DFT results

Formula & Symmetry & Method & Absolute RPA energy difference from the half-Heusler structure [meV atom⁻¹] \\
\hline
KCdAs & P4/nmm, #129 & derived from the RPA on a second structure type (on r2SCAN's orbitals) & 261 \\